Compound, Space group, experimental value, Functional, Formation energy [eV/atom]
trigonal YBiCl₆, "P3̄, trigonal", -, r2SCAN+D4, -1.93
monoclinic Cs₂Pb₂(CO₃)₂(O₂), "C2/m, monoclinic", -, r²SCAN, -1.45
Th2Pt2Sn, Cmmm, -, r²SCAN, -1.16
CaNi(SeO3)2, P-1, -, r2SCAN+U, -1.57
LaWN3, R3c, -, r2SCAN+rVV10, -1.29
orthorhombic manganese(III) oxyhydroxide, "Pmn2₁, orthorhombic", "MnO(OH) (monoclinic, P21/c): formation enthalpy = -577 kJ/mol (298 K)", r2SCAN+U+rVV10, -1.69
tetragonal ScFe₂Rh₅, "I4/mmm, tetragonal", -, GGA-PBE, -0.32
tetragonal GdWRu₄Si₃, "P4/nmm, tetragonal", -, r²SCAN, -0.64
P2O3, P21/m, "P4O6 (monoclinic, P21/m): formation enthalpy = -1640 kJ/mol (298 K)", GGA-PBE, -1.52
rhombohedral Ac₂NiMnO₆, "R3̄, rhombohedral", -, r2SCAN+U, -2.84
orthorhombic KTh₂Se₆, "Immm, orthorhombic", -, r2SCAN+rVV10, -1.69
TaNb3Be2B2, Pmm2, -, r²SCAN, -0.51
hexagonal CsPaSe₃, "P6₃/mmc, hexagonal", -, r2SCAN+rVV10, -1.62
orthorhombic BaHgO₂, "Pnnm, orthorhombic", -, r2SCANh, -1.71
trigonal Ta₃SI₇, "P3̄m1, trigonal", -, r2SCAN+rVV10, -0.65
CsPb2FeO6, Pm, -, r2SCAN+U, -1.31